Calculated properties

According to r²SCAN, L10 MnGa has a root-mean-square band velocity at EF of 4.72 10⁵ m/s, an ωp,a of 3.12 eV, an ωp,b of 3.12 eV and an ωp (E ∥ c) of 4.57 eV.

According to r²SCAN, orthorhombic TiW3 (Immm, no. 71) has a root-mean-square band velocity at EF of 5.13 10⁵ m/s, an ωp,a of 6.28 eV, an ωp,b of 5.92 eV and an ωp (E ∥ c) of 4.84 eV.

At the r²SCAN level, tetragonal HfTa2N (P4/nmm, no. 129) shows a root-mean-square band velocity at EF of 4.76 10⁵ m/s, an ωp,a of 5.19 eV, an ωp,b of 5.19 eV and an ωp (E ∥ c) of 3.79 eV.

According to r²SCAN, hexagonal Mo2InN (P63/mmc, no. 194) has a root-mean-square band velocity at EF of 4.12 10⁵ m/s, an ωp,a of 3.89 eV, an ωp,b of 3.89 eV and an ωp (E ∥ c) of 4.17 eV.

At the r²SCAN level, orthorhombic Ca2InN (Cmcm, no. 63) shows a root-mean-square band velocity at EF of 4.63 10⁵ m/s, an ωp,a of 3.89 eV, an ωp,b of 0.54 eV and an ωp (E ∥ c) of 2.76 eV.

According to r²SCAN, monoclinic Zr4CN (C2/m, no. 12) has a root-mean-square band velocity at EF of 3.96 10⁵ m/s, an ωp,a of 4.04 eV, an ωp,b of 4.40 eV and an ωp (E ∥ c) of 4.01 eV.

According to r²SCAN, BiGe4Te5 (Immm) has a root-mean-square band velocity at EF of 7.02 10⁵ m/s.

According to r²SCAN, Zr4GeSb7 (Pm) has a root-mean-square band velocity at EF of 4.58 10⁵ m/s.

At the r²SCAN level, cubic MoBe (Pm-3m, no. 221) shows a root-mean-square band velocity at EF of 5.78 10⁵ m/s, an ωp,a of 7.80 eV, an ωp,b of 7.80 eV and an ωp (E ∥ c) of 7.80 eV.

At the r²SCAN level, Y2Ag3 (I4/mmm) shows a root-mean-square band velocity at EF of 4.90 10⁵ m/s, an ωp,a of 4.36 eV, an ωp,b of 4.36 eV and an ωp (E ∥ c) of 4.06 eV.

At the r²SCAN level, tetragonal LaThPb6 (P4/mmm, no. 123) shows a root-mean-square band velocity at EF of 7.56 10⁵ m/s, an ωp,a of 5.82 eV, an ωp,b of 5.82 eV and an ωp (E ∥ c) of 5.59 eV.

At the r²SCAN level, hexagonal NbGe2 (P6222, no. 180) shows a root-mean-square band velocity at EF of 3.81 10⁵ m/s, an ωp,a of 3.29 eV, an ωp,b of 3.29 eV and an ωp (E ∥ c) of 3.71 eV.

At the r²SCAN level, cubic Laves phase SrPt2 shows a root-mean-square band velocity at EF of 4.66 10⁵ m/s, an ωp,a of 4.44 eV, an ωp,b of 4.44 eV and an ωp (E ∥ c) of 4.44 eV.

At the r²SCAN level, Ba2MgSn6 (P-3m1) shows a root-mean-square band velocity at EF of 7.64 10⁵ m/s, an ωp,a of 5.14 eV, an ωp,b of 5.14 eV and an ωp (E ∥ c) of 2.55 eV.

According to r²SCAN, YRh2Si (P63/mmc) has a root-mean-square band velocity at EF of 4.61 10⁵ m/s, an ωp,a of 1.74 eV, an ωp,b of 1.74 eV and an ωp (E ∥ c) of 4.80 eV.

According to r²SCAN, rhombohedral Pt3Cd2 (R32, no. 155) has a root-mean-square band velocity at EF of 3.95 10⁵ m/s, an ωp,a of 3.54 eV, an ωp,b of 3.54 eV and an ωp (E ∥ c) of 3.72 eV.